Computed values

LAK predicts that CeCo3B2 (P6/mmm) (+2% biaxial strain in the (0001) plane) has a computed electronic band gap of 0.00 eV. In experiments on unstrained CeCo3B2 (P6/mmm), the band gap is 0 eV (a metal, no gap).

LDA predicts that Li3MgTl4 (P-4m2) has a computed electronic band gap of 0.00 eV.